First-principles data

r²SCAN+U shifted to the HSE06 gap predicts that Na₂InCrF₈ (#65) has a photon energy at which the direct absorption coefficient reaches 1 μm⁻¹ of 7.42 eV, a calculated energy difference ΔE (absorption onset minus band gap) of 2.18 eV, a photon energy at which the direct absorption coefficient reaches 10 μm⁻¹ of 7.81 eV, an absorption coefficient at 589 nm from direct transitions of 0.00 per μm and a theoretical maximum power conversion efficiency of a 0.5 μm thick solar cell from direct absorption of 0.0 %.

r²SCAN shifted to the HSE06 gap predicts that SrHoSi4N7 (P63mc) (remark: 4f levels left out) has a photon energy at which the direct absorption coefficient reaches 1 μm⁻¹ of 4.73 eV, a calculated energy difference ΔE (absorption onset minus band gap) of 0.52 eV, a photon energy at which the direct absorption coefficient reaches 10 μm⁻¹ of 5.34 eV, an absorption coefficient at 589 nm from direct transitions of 0.00 per μm and a theoretical maximum power conversion efficiency of a 0.5 μm thick solar cell from direct absorption of 0.0 %.

r²SCAN+U shifted to the HSE06 gap predicts that Ca₂FeSbO₆ (#11) has a photon energy at which the direct absorption coefficient reaches 1 μm⁻¹ of 3.71 eV, a calculated energy difference ΔE (absorption onset minus band gap) of 0.04 eV, a photon energy at which the direct absorption coefficient reaches 10 μm⁻¹ of 3.91 eV, an absorption coefficient at 589 nm from direct transitions of 0.00 per μm and a theoretical maximum power conversion efficiency of a 0.5 μm thick solar cell from direct absorption of 0.4 %.

r²SCAN shifted to the HSE06 gap gives MgCO3 (P321) a photon energy at which the direct absorption coefficient reaches 1 μm⁻¹ of 7.50 eV, a calculated energy difference ΔE (absorption onset minus band gap) of 0.52 eV, a photon energy at which the direct absorption coefficient reaches 10 μm⁻¹ of 7.81 eV, an absorption coefficient at 589 nm from direct transitions of 0.00 per μm and a theoretical maximum power conversion efficiency of a 0.5 μm thick solar cell from direct absorption of 0.0 %.

r²SCAN+rVV10 shifted to the HSE06 gap predicts that C₉H₁₄Br₄ (#2) has a photon energy at which the direct absorption coefficient reaches 1 μm⁻¹ of 4.71 eV, a calculated energy difference ΔE (absorption onset minus band gap) of 0.07 eV, a photon energy at which the direct absorption coefficient reaches 10 μm⁻¹ of 5.44 eV, an absorption coefficient at 589 nm from direct transitions of 0.00 per μm and a theoretical maximum power conversion efficiency of a 0.5 μm thick solar cell from direct absorption of 0.0 %.

r²SCAN+rVV10 shifted to the HSE06 gap gives K₂MgBr₃F (#71) a photon energy at which the direct absorption coefficient reaches 1 μm⁻¹ of 5.91 eV, a calculated energy difference ΔE (absorption onset minus band gap) of 0.57 eV, a photon energy at which the direct absorption coefficient reaches 10 μm⁻¹ of 6.57 eV, an absorption coefficient at 589 nm from direct transitions of 0.00 per μm and a theoretical maximum power conversion efficiency of a 0.5 μm thick solar cell from direct absorption of 0.0 %.

r²SCAN shifted to the HSE06 gap predicts that Mg₃Ta₂O₈ (#15) has a photon energy at which the direct absorption coefficient reaches 1 μm⁻¹ of 6.31 eV, a calculated energy difference ΔE (absorption onset minus band gap) of 0.05 eV, a photon energy at which the direct absorption coefficient reaches 10 μm⁻¹ of 6.43 eV, an absorption coefficient at 589 nm from direct transitions of 0.00 per μm and a theoretical maximum power conversion efficiency of a 0.5 μm thick solar cell from direct absorption of 0.0 %.

r²SCAN shifted to the HSE06 gap gives PbMgF4 (Cmc21) a photon energy at which the direct absorption coefficient reaches 1 μm⁻¹ of 6.47 eV, a calculated energy difference ΔE (absorption onset minus band gap) of 0.11 eV, a photon energy at which the direct absorption coefficient reaches 10 μm⁻¹ of 6.70 eV, an absorption coefficient at 589 nm from direct transitions of 0.00 per μm and a theoretical maximum power conversion efficiency of a 0.5 μm thick solar cell from direct absorption of 0.0 %.

r²SCAN+rVV10 shifted to the HSE06 gap predicts that Cs₂LaPrS₄ (#10) (remark: 4f levels left out) has a photon energy at which the direct absorption coefficient reaches 1 μm⁻¹ of 3.39 eV, a calculated energy difference ΔE (absorption onset minus band gap) of 0.23 eV, a photon energy at which the direct absorption coefficient reaches 10 μm⁻¹ of 3.59 eV, an absorption coefficient at 589 nm from direct transitions of 0.00 per μm and a theoretical maximum power conversion efficiency of a 0.5 μm thick solar cell from direct absorption of 1.8 %.

r²SCAN+rVV10 shifted to the HSE06 gap predicts that Li₂TeBr₆ (#162) has a photon energy at which the direct absorption coefficient reaches 1 μm⁻¹ of 2.91 eV, a calculated energy difference ΔE (absorption onset minus band gap) of 0.02 eV, a photon energy at which the direct absorption coefficient reaches 10 μm⁻¹ of 3.02 eV, an absorption coefficient at 589 nm from direct transitions of 0.00 per μm and a theoretical maximum power conversion efficiency of a 0.5 μm thick solar cell from direct absorption of 5.7 %.

r²SCAN+rVV10 shifted to the HSE06 gap gives Cs₂Ag₂SrBr₆ (#12) a photon energy at which the direct absorption coefficient reaches 1 μm⁻¹ of 4.09 eV, a calculated energy difference ΔE (absorption onset minus band gap) of 0.28 eV, a photon energy at which the direct absorption coefficient reaches 10 μm⁻¹ of 4.83 eV, an absorption coefficient at 589 nm from direct transitions of 0.00 per μm and a theoretical maximum power conversion efficiency of a 0.5 μm thick solar cell from direct absorption of 0.0 %.

r²SCAN shifted to the HSE06 gap predicts that Pr(OH)2Cl (P21/m) (remark: 4f levels left out) has a photon energy at which the direct absorption coefficient reaches 1 μm⁻¹ of 7.07 eV, a calculated energy difference ΔE (absorption onset minus band gap) of 0.62 eV, a photon energy at which the direct absorption coefficient reaches 10 μm⁻¹ of 7.51 eV, an absorption coefficient at 589 nm from direct transitions of 0.00 per μm and a theoretical maximum power conversion efficiency of a 0.5 μm thick solar cell from direct absorption of 0.0 %.

r²SCAN shifted to the HSE06 gap+SOC predicts that tysonite-type BiF₃ has a photon energy at which the direct absorption coefficient reaches 1 μm⁻¹ of 5.83 eV, a calculated energy difference ΔE (absorption onset minus band gap) of 0.11 eV, a photon energy at which the direct absorption coefficient reaches 10 μm⁻¹ of 5.83 eV, an absorption coefficient at 589 nm from direct transitions of 0.00 per μm and a theoretical maximum power conversion efficiency of a 0.5 μm thick solar cell from direct absorption of 0.0 %.

r²SCAN+rVV10 shifted to the HSE06 gap predicts that C₄H₆CuO₆ (#14) has a photon energy at which the direct absorption coefficient reaches 1 μm⁻¹ of 4.65 eV, a calculated energy difference ΔE (absorption onset minus band gap) of 0.27 eV, a photon energy at which the direct absorption coefficient reaches 10 μm⁻¹ of 4.71 eV, an absorption coefficient at 589 nm from direct transitions of 0.00 per μm and a theoretical maximum power conversion efficiency of a 0.5 μm thick solar cell from direct absorption of 0.0 %.

r²SCAN+rVV10 shifted to the HSE06 gap gives KNa₂TlCl₄ (#10) a photon energy at which the direct absorption coefficient reaches 1 μm⁻¹ of 4.86 eV, a calculated energy difference ΔE (absorption onset minus band gap) of 0.36 eV, a photon energy at which the direct absorption coefficient reaches 10 μm⁻¹ of 5.22 eV, an absorption coefficient at 589 nm from direct transitions of 0.00 per μm and a theoretical maximum power conversion efficiency of a 0.5 μm thick solar cell from direct absorption of 0.0 %.

r²SCAN+rVV10 shifted to the HSE06 gap predicts that NH4(HF)7F (P21/c) has a photon energy at which the direct absorption coefficient reaches 1 μm⁻¹ of 10.10 eV, a calculated energy difference ΔE (absorption onset minus band gap) of 0.12 eV, a photon energy at which the direct absorption coefficient reaches 10 μm⁻¹ of 10.93 eV, an absorption coefficient at 589 nm from direct transitions of 0.00 per μm and a theoretical maximum power conversion efficiency of a 0.5 μm thick solar cell from direct absorption of 0.0 %.

r²SCAN shifted to the HSE06 gap predicts that RbMgBe₃F₉ (#188) has a photon energy at which the direct absorption coefficient reaches 1 μm⁻¹ of 10.19 eV, a calculated energy difference ΔE (absorption onset minus band gap) of 0.62 eV, a photon energy at which the direct absorption coefficient reaches 10 μm⁻¹ of 10.82 eV, an absorption coefficient at 589 nm from direct transitions of 0.00 per μm and a theoretical maximum power conversion efficiency of a 0.5 μm thick solar cell from direct absorption of 0.0 %.

r²SCAN+rVV10 shifted to the HSE06 gap predicts that C8H14S4 (P-1) has a photon energy at which the direct absorption coefficient reaches 1 μm⁻¹ of 5.01 eV, a calculated energy difference ΔE (absorption onset minus band gap) of 0.24 eV, a photon energy at which the direct absorption coefficient reaches 10 μm⁻¹ of 5.61 eV, an absorption coefficient at 589 nm from direct transitions of 0.00 per μm and a theoretical maximum power conversion efficiency of a 0.5 μm thick solar cell from direct absorption of 0.0 %.

r²SCAN+U shifted to the HSE06 gap gives MnIn(BF4)F2 (C2) a photon energy at which the direct absorption coefficient reaches 1 μm⁻¹ of 4.71 eV, a calculated energy difference ΔE (absorption onset minus band gap) of 0.37 eV, a photon energy at which the direct absorption coefficient reaches 10 μm⁻¹ of 4.73 eV, an absorption coefficient at 589 nm from direct transitions of 0.00 per μm and a theoretical maximum power conversion efficiency of a 0.5 μm thick solar cell from direct absorption of 0.0 %.

r²SCAN shifted to the HSE06 gap predicts that RaSiH₆ (#166) has a photon energy at which the direct absorption coefficient reaches 1 μm⁻¹ of 3.95 eV, a calculated energy difference ΔE (absorption onset minus band gap) of 1.19 eV, a photon energy at which the direct absorption coefficient reaches 10 μm⁻¹ of 4.77 eV, an absorption coefficient at 589 nm from direct transitions of 0.00 per μm and a theoretical maximum power conversion efficiency of a 0.5 μm thick solar cell from direct absorption of 0.1 %.

r²SCAN shifted to the HSE06 gap predicts that SrPbCr2O8 (P-3m1) has a photon energy at which the direct absorption coefficient reaches 1 μm⁻¹ of 3.68 eV, a calculated energy difference ΔE (absorption onset minus band gap) of 0.21 eV, a photon energy at which the direct absorption coefficient reaches 10 μm⁻¹ of 3.68 eV, an absorption coefficient at 589 nm from direct transitions of 0.00 per μm and a theoretical maximum power conversion efficiency of a 0.5 μm thick solar cell from direct absorption of 0.6 %.

r²SCAN shifted to the HSE06 gap+SOC predicts that NaBi2SbO6 (R3) has a photon energy at which the direct absorption coefficient reaches 1 μm⁻¹ of 3.79 eV, a calculated energy difference ΔE (absorption onset minus band gap) of 0.04 eV, a photon energy at which the direct absorption coefficient reaches 10 μm⁻¹ of 3.83 eV, an absorption coefficient at 589 nm from direct transitions of 0.00 per μm and a theoretical maximum power conversion efficiency of a 0.5 μm thick solar cell from direct absorption of 0.3 %.

r²SCAN+rVV10 shifted to the HSE06 gap predicts that C₉H₁₈N₂O₃S (#2) has a photon energy at which the direct absorption coefficient reaches 1 μm⁻¹ of 6.29 eV, a calculated energy difference ΔE (absorption onset minus band gap) of 0.41 eV, a photon energy at which the direct absorption coefficient reaches 10 μm⁻¹ of 6.36 eV, an absorption coefficient at 589 nm from direct transitions of 0.00 per μm and a theoretical maximum power conversion efficiency of a 0.5 μm thick solar cell from direct absorption of 0.0 %.

r²SCAN shifted to the HSE06 gap predicts that MgF₂ (#74) has a photon energy at which the direct absorption coefficient reaches 1 μm⁻¹ of 8.72 eV, a calculated energy difference ΔE (absorption onset minus band gap) of 0.12 eV, a photon energy at which the direct absorption coefficient reaches 10 μm⁻¹ of 9.68 eV, an absorption coefficient at 589 nm from direct transitions of 0.00 per μm and a theoretical maximum power conversion efficiency of a 0.5 μm thick solar cell from direct absorption of 0.0 %.

r²SCAN+U shifted to the HSE06 gap predicts that SrTiF₅ (#15) has a photon energy at which the direct absorption coefficient reaches 1 μm⁻¹ of 4.23 eV, a calculated energy difference ΔE (absorption onset minus band gap) of 0.68 eV, a photon energy at which the direct absorption coefficient reaches 10 μm⁻¹ of 7.66 eV, an absorption coefficient at 589 nm from direct transitions of 0.00 per μm and a theoretical maximum power conversion efficiency of a 0.5 μm thick solar cell from direct absorption of 0.1 %.

r²SCAN+rVV10 shifted to the HSE06 gap gives MgV2O2F8 (C2/m) a photon energy at which the direct absorption coefficient reaches 1 μm⁻¹ of 5.46 eV, a calculated energy difference ΔE (absorption onset minus band gap) of 0.03 eV, a photon energy at which the direct absorption coefficient reaches 10 μm⁻¹ of 6.31 eV, an absorption coefficient at 589 nm from direct transitions of 0.00 per μm and a theoretical maximum power conversion efficiency of a 0.5 μm thick solar cell from direct absorption of 0.0 %.

r²SCAN+rVV10 shifted to the HSE06 gap predicts that CsPbErBr₆ (#149) (remark: 4f levels left out) has a photon energy at which the direct absorption coefficient reaches 1 μm⁻¹ of 4.92 eV, a calculated energy difference ΔE (absorption onset minus band gap) of 0.01 eV, a photon energy at which the direct absorption coefficient reaches 10 μm⁻¹ of 5.02 eV, an absorption coefficient at 589 nm from direct transitions of 0.00 per μm and a theoretical maximum power conversion efficiency of a 0.5 μm thick solar cell from direct absorption of 0.0 %.

r²SCAN+rVV10 shifted to the HSE06 gap predicts that C₆H₁₂O₆ (#2) has a photon energy at which the direct absorption coefficient reaches 1 μm⁻¹ of 7.35 eV, a calculated energy difference ΔE (absorption onset minus band gap) of 0.28 eV, a photon energy at which the direct absorption coefficient reaches 10 μm⁻¹ of 8.49 eV, an absorption coefficient at 589 nm from direct transitions of 0.00 per μm and a theoretical maximum power conversion efficiency of a 0.5 μm thick solar cell from direct absorption of 0.0 %.

r²SCAN+rVV10 shifted to the HSE06 gap gives C7H14ClNO6 (P-1) a photon energy at which the direct absorption coefficient reaches 1 μm⁻¹ of 5.58 eV, a calculated energy difference ΔE (absorption onset minus band gap) of 0.05 eV, a photon energy at which the direct absorption coefficient reaches 10 μm⁻¹ of 6.98 eV, an absorption coefficient at 589 nm from direct transitions of 0.00 per μm and a theoretical maximum power conversion efficiency of a 0.5 μm thick solar cell from direct absorption of 0.0 %.

r²SCAN shifted to the HSE06 gap gives ordered Sn₀.₅Ge₀.₅F₃ (#12) a photon energy at which the direct absorption coefficient reaches 1 μm⁻¹ of 5.93 eV, a calculated energy difference ΔE (absorption onset minus band gap) of 0.33 eV, a photon energy at which the direct absorption coefficient reaches 10 μm⁻¹ of 6.01 eV, an absorption coefficient at 589 nm from direct transitions of 0.00 per μm and a theoretical maximum power conversion efficiency of a 0.5 μm thick solar cell from direct absorption of 0.0 %.

r²SCAN+rVV10 shifted to the HSE06 gap predicts that Sb₂O₃ (#12) has a photon energy at which the direct absorption coefficient reaches 1 μm⁻¹ of 2.87 eV, a calculated energy difference ΔE (absorption onset minus band gap) of 0.30 eV, a photon energy at which the direct absorption coefficient reaches 10 μm⁻¹ of 3.20 eV, an absorption coefficient at 589 nm from direct transitions of 0.00 per μm and a theoretical maximum power conversion efficiency of a 0.5 μm thick solar cell from direct absorption of 5.3 %.

r²SCAN+U shifted to the HSE06 gap gives Fe2(OH)3Cl (C2/m) a photon energy at which the direct absorption coefficient reaches 1 μm⁻¹ of 3.55 eV, a calculated energy difference ΔE (absorption onset minus band gap) of 0.47 eV, a photon energy at which the direct absorption coefficient reaches 10 μm⁻¹ of 6.14 eV, an absorption coefficient at 589 nm from direct transitions of 0.00 per μm and a theoretical maximum power conversion efficiency of a 0.5 μm thick solar cell from direct absorption of 0.6 %.